Calculated properties

According to PBE0-D3(BJ)//ωB97X-D3(BJ), the gas-phase dissociation NbO(OH)3 → NbO(OH)2 + OH (remark: not checked against measurements) has an energy required to break the bond at T = 0 K of 5.00 eV.
According to transition-state theory on rev-vdW-DF2//r2SCAN+rVV10, the reaction Ge2H6(g) → GeH3* + GeH3* (dissociative adsorption; GeH3 goes to the Si rest atom and GeH3 to the Si adatom) at an adatom and the nearest rest atom (bare Si and bare Si) on clean Si(111)-2×2 with adatoms (1.54 nm² cell) (remark: r2SCAN+rVV10 missed its lab check on barriers) has a log₁₀ of the first-order rate constant for reaction from the adsorbed state, in s⁻¹, at 800 °C of 9.5 and a log₁₀ of the first-order rate constant for reaction from the adsorbed state, in s⁻¹, at 1000 °C of 9.9.
According to r²SCAN, the H-Ca pair (H_i–Ca_Al) in corundum (aluminum(III) oxide) (q = +2, point group C1) has a hydrogen–oxygen bond distance in the defect center of 0.988 Å, a H···A distance (A = nearest acceptor faced by the defect H, here O) of 1.766 Å and a total magnetic moment (spin contribution) of 2 μB.
At the r2SCAN+rVV10 level, the reaction HfCl4 → HfCl3* + Cl* at a full inhibitor layer of butanal (bound by butanal → C4H7O* + ½ H2; 5.6 per nm²) on bare TiN(100) (1.78 nm² cell) (remark: not checked against measurements; other bonds change too) shows a reaction energy from the separated reactants to the adsorbed products of -1.21 eV.
At the scalar-relativistic r2SCAN level, an isolated pair of neutral C and Ne atoms (lowest electronic state found, spin-unrestricted) shows a net number of unpaired electrons at 0.07 Å of 2, a net number of unpaired electrons at 0.1 Å of 2, a net number of unpaired electrons at 0.125 Å of 2, a net number of unpaired electrons at 0.15 Å of 2, a net number of unpaired electrons at 0.2 Å of 2 and a net number of unpaired electrons at 0.3 Å of 2.
At the r²SCAN level, nitrogen substituting for oxygen in amorphous In2O3 (O site, originally CN = 3 with r(O–In) = 2.02, 2.10, 2.16 Å) (remark: a learned potential made the glass; not checked against measurements, and a related check on crystals missed; a single hole may be bound too weakly; one site in one model) shows a transition level ε(1+/0) measured down from the CBM of 0.44 eV and a transition level ε(1+/0) measured from the VBM of 0.74 eV.
According to LAK on r2SCAN geometries, a Ga atom (bonded to 4 O at 1.80 to 1.90 Å) in amorphous In-Ga-Zn oxide (In:Ga:Zn = 2:2:1) (defect-free, quenched sample 8) (remark: such values missed their lab check; a learned potential made the glass) has a C_Q (e²qQ/h) of ⁷¹Ga of 21.7 MHz.
At the PBEsol on r2SCAN geometries level, vacancy-mediated migration of La in iridium (space group Fm-3m, #225) (Ir-site substitutional–vacancy pair, vacancy also on the Ir site) (remark: not checked against measurements; may not be converged with the cell's size) shows a solute–vacancy binding energy (positive = attractive) of 1.07 eV.